First-principles data

[r2SCAN+rVV10] Sc_Al–O_N pair at the 180° (21-30) domain wall in wurtzite AlN, IDB* model, kink interval 2½ cells, step mechanism: kink motion, charge: +1, sites: (0.333, 0.667, 0) and (-0.333, 0.333, 0) in nonpolar parent cell coordinates, wall area per defect: 123 Å² (remark: not checked against measurements; uncorrected for its images' field, which can attract the wall): maximum cumulative energy rise as the domain wall passes the defect, easier direction = 1.727 eV, ΔE_barrier for the DW to pass the defect, overall, harder direction = 1.793 eV
[transition-state theory on ωB97M-V//r2SCAN+rVV10] amorphous Si₃N₄, surface groups: 4.3 NH₂/nm² + 4.3 NH/nm², reaction Ru(tmm)(CO)3 → Ru(tmm)(CO)2* + CO (Ru(tmm)(CO)3 = tricarbonyl(trimethylenemethane)ruthenium) at a full inhibitor layer of HCOOH (bound by HCOOH + NH2* → CHO2* + NH3; 4.3 per nm²), supercell area 1.16 nm², p_gas = 10 Pa (remark: not checked against measurements; an unconfirmed saddle; its edge-sharing tetrahedra may be unusually reactive; one patch of a glass that a learned potential made; the slab has a lower form; with estimated vibrations): Arrhenius activation energy of the reaction from the adsorbed state at 250 °C = 1.62 eV, common logarithm of the forward reaction rate coefficient (per second, from the adsorbed state) at 250 °C = -2.2, log10 of the reverse rate constant in s⁻¹ at 250 °C = 5.4, log10 of the reactive uptake coefficient at 250 °C = -14.4
[transition-state theory with Eckart tunneling on ωB97M-V//ωB97X-D3(BJ)] gas-phase silylation reaction SiHCl₃ + Si₂Cl₆ → SiHCl₂SiCl₃ + SiCl₄ (remark: not checked against measurements): high-pressure-limit log₁₀(reaction efficiency per collision) at 100 °C = -46.3, high-pressure-limit log₁₀(reaction efficiency per collision) at 200 °C = -37.7, high-pressure-limit log₁₀(reaction efficiency per collision) at 300 °C = -32.1, high-pressure-limit log₁₀(reaction efficiency per collision) at 400 °C = -28.2
[rev-vdW-DF2] the reaction TaNBr* + H* → TaN* + HBr* on N-terminated ε-TaN(10-11) (remark: this method puts whole depositions too far uphill): reaction energy E_rxn, non-interacting separate adsorbates = 2.79 eV
[RPBE//rev-vdW-DF2] loss of one H atom from adsorbed CHNH₂ to the surface, forming CHNH* and H*, on Al-terminated CuAl₂(001) (θ phase) (remark: not checked against measurements): reaction energy E_rxn, non-interacting separate adsorbates = 0.42 eV
[a collision-limit estimate on ωB97M(2)//PBE0-D3(BJ)] gas-phase reaction [In(SiH3)3]2 → 2 In(SiH3)3 (remark: not checked against measurements): log10 of an upper bound on the high-pressure rate constant in s⁻¹ at 200 °C = 11.3, log10 of an upper bound on the high-pressure rate constant in s⁻¹ at 300 °C = 12.6
[ωB97X-D3(BJ)] transition state of the gas-phase reaction HfCpCl3 + Si(OH)(OSiH3)3 → HfCp(OH)Cl2 + SiCl(OSiH3)3, singlet path; second reactant: a molecular model of a lone silanol; surface modeled: silica (remark: another of the model's groups binds in the highest saddle, which may lie too low): absolute value of the imaginary frequency = 302 cm-1, Hf···O separation in the additional bonding contact between the reactants = 2.29 Å, MBO of the extra Hf–O bond between the two reactants = 0.33, sum of Hirshfeld atomic charges Σq over the fragment from reactant 1 = 0.08 e
[RPBE on r2SCAN+rVV10 geometries] single molybdenum atom on free-standing graphene with a C monovacancy under a 2% biaxial tensile strain (remark: not checked against measurements; leaving the opening costs more): energy barrier for passing through the monolayer from the landing site = 3.88 eV
[r2SCAN+rVV10//rev-vdW-DF2] the reaction SiH2Cl2* → SiHCl2* + H* on Si-terminated CoSi2(111) precovered with 6.3 CH2CHCH2 per nm², 1.12 nm² cell (remark: the same calculation in rev-vdW-DF2 missed its lab check on clean surfaces' barriers; the surface itself rearranges; the search may have missed a lower arrangement of the layer; the barrier may be too low, as DFT didn't follow the whole path; a lower path may have been missed): transition-state energy relative to the adsorbed reactant = 2.31 eV, ETS relative to the gas-phase reactant = 1.88 eV
[ωB97X-D3(BJ)] gaseous SnMe2(OMe), name: methoxodimethyltin: net Hirshfeld charge on the Sn atom = 0.45 e, least positive Hirshfeld charge on one methyl ligand = -0.10 e, most positive net charge on a single CH3 ligand from Hirshfeld population analysis = -0.09 e, net Hirshfeld charge on the methoxide ligand = -0.26 e, Sn Hirshfeld spin population = 0.66, Hirshfeld Nα − Nβ for each methyl ligand = 0.12
[rev-vdW-DF2] Ir(211) with adsorbed CH₃C(O)CC(CH₂)O (remark: this method missed its lab check): ΔEf (vs. CH₄(g), H₂O(g), H₂(g)) = 4.22 eV
[RPBE ΔSCF on r2SCAN+rVV10 geometries] clean C54-TiSi₂(001), Ta atom (in C12H29N3Ta; bonded to 3 N, and to 2 Si and Ti of the surface) of reacted Ta(NtBu)(NEt2)3 (split into C12H29N3Ta (on Si and Ti) and C4H10N (on Si and Ti)), surface coverage 0.64 nm⁻² (remark: its lab check passed, but had no case like this; the thin slab distorts; the surface is metastable, as it has a lower form; its calibration, in a metal, may not carry over; other products may be lower; less sure for a transition metal in a compound): Ta 4f7/2 core-level binding energy relative to EF (calibrated against one experimental peak) = 23.16 eV
[optB88-vdW//rev-vdW-DF2] Co(0001) with adsorbed CF (remark: the same calculation in rev-vdW-DF2 missed its lab check): ΔEf (vs. CH₄(g), HF(g), H₂(g)) = 1.52 eV
[rev-vdW-DF2] reaction cyclo[CH2CH2CH2CH2CH2CH2]* → cyclo[CH2CH2CH2CH2CH2CH]* + H* on Si-terminated hexagonal MoSi2(10-11): carbon-hydrogen distance in the activated complex (bond being broken) = 1.62 Å, abs(ν_imag) at the TS, rigid slab = 1092 cm-1, transition-state net Bader charge of the adsorbate = -0.45 e, E_ZPE(TS) − E_ZPE(IS) = -0.20 eV
[scalar-relativistic r2SCAN] an isolated pair of neutral S and I atoms, lowest electronic state found, spin-unrestricted: N↑ − N↓ at 2 Å separation = 1, N↑ − N↓ at 2.2 Å separation = 1
[LDA] Zn-Hf co-doped wurtzite GaN with 12.5% Zn and 12.5% Hf on the cation sites, zero stress, one Ga₃₆Zn₆Hf₆N₄₈ special quasirandom structure (SQS) (remark: not checked against measurements): longitudinal bulk acoustic wave velocity along the c axis, open circuit = 6.72 km/s
[ωB97M-V//ωB97X-D3(BJ)] neutral loss of CClI₂ from rearranged gaseous CClI₃⁺ yielding I⁺ (remark: not checked against measurements): E_diss at 0 K = 2.77 eV
[rev-vdW-DF2] Al(acac)(CH₃)₂ on the Rh(111) surface, acac: acetylacetonate (remark: this method missed its lab check on binding energies; a bond is so stretched that an adsorbate may be little more than its pieces; some starts fell apart, so it may be short-lived): free energy of adsorption with harmonic vibrational contributions at 200 °C and 10 Pa = -0.60 eV, free energy of adsorption with harmonic vibrational contributions at 300 °C and 10 Pa = -0.26 eV, free energy of adsorption with harmonic vibrational contributions at 400 °C and 10 Pa = 0.08 eV
[PBEsol on r2SCAN+rVV10 geometries] freestanding Hf₀.₅Zr₀.₅O₂ membrane with (001) faces and 6 cation layers, derived from the antipolar orthorhombic Pbca polymorph, -3% equibiaxial strain, adsorbate-free, plane-by-plane Hf/Zr alternation, hkl relative to a 10.0 × 5.2 × 5.1 Å cell (remark: not checked against measurements): specific surface energy (mean of both faces, relative to the equally strained crystal) = 1.76 J/m2, formation energy from unstrained monoclinic (P21/c) bulk = 579.4 meV per cation, total energy of the uncleaved crystal at matching strain relative to that of undeformed monoclinic bulk (space group P21/c) = 126.8 meV per cation, absolute vacuum-level difference between the two surfaces = 0.00 eV
[scalar-relativistic r2SCAN] isolated neutral Te–Pt atom pair, lowest-energy electronic solution found, head-on encounter, energy as ECM (remark: not checked against measurements; lacks spin-orbit coupling, which matters here): closest-approach distance at 1 eV = 1.879 Å, closest-approach distance at 3 eV = 1.824 Å, closest-approach distance at 10 eV = 1.694 Å, closest-approach distance at 30 eV = 1.512 Å, closest-approach distance at 100 eV = 1.265 Å
[HSE06 ΔSCF on r2SCAN+rVV10 geometries] clean (0001)-oriented α-Al₂O₃ surface, O atom (bonded to C, and to Al of the surface) of intact adsorbed acetone, surface coverage 0.73 nm⁻² (remark: not checked against measurements; less sure, as electrons probably drifted into a level that the hole pulls down): core-level O 1s binding-energy shift (relative to O bonded to C in gaseous acetone) = 1.26 eV
[HISS] interstitial O in amorphous In-Ga-Zn oxide (In:Ga:Zn = 2:1:3), at a site where it rests at charge 0 as a peroxide ion, with O bonded to Zn at 1.95 Å, Zn at 2.13 Å, In at 2.24 Å, and O bonded to Zn at 2.02 Å, Ga at 2.16 Å, Zn at 2.47 Å, Fermi level at the conduction band minimum, against ½O2 (remark: a learned potential made the glass; not checked against measurements, and a related check on crystals missed; one site in one model): charged-state formation energy (q = 0) = 0.74 eV
[GGA-PBEsol] bcc Mo Σ13(510)[001] symmetric tilt GB with F solute, segregant areal density 1.32 nm^-2 (remark: the same calculation in r2SCAN missed its lab check): E_seg at the most stable site (reference: most stable site in bulk Mo, negative = bound) = -2.81 eV
[r2SCAN+rVV10//rev-vdW-DF2] elementary step CH₂N* → CH₂* + N* on the Si-terminated (011) surface of IrSi (axes b < a < c) (remark: the same calculation in rev-vdW-DF2 missed its lab check): transition-state energy relative to the adsorbed reactant = 1.91 eV